| compound | case | method | remark | result |
|---|---|---|---|---|
| bixbyite In<sub>2</sub>O<sub>3</sub> | defect pair of a Zn atom occupying an In lattice site and a Ti atom occupying an In lattice site, charge +1, spin 1/2, on the In site with 6 O at a mean 2.19 Å and the In site with 6 O at a mean 2.19 Å, about C1 symmetry | HSE06 | a lower, rearranged state exists | total indium spin population -0.03 electrons; total oxygen spin population 1.02 electrons; total titanium spin population 0.00 electrons; total zinc spin population 0.00 electrons |
| rutile SnO<sub>2</sub> | In atom occupying a Sn lattice site, charge +1, spin 1, about C2v symmetry | r2SCAN on HSE06 geometries | - | total indium spin population -0.01 electrons; total oxygen spin population 2.06 electrons; total tin spin population -0.05 electrons |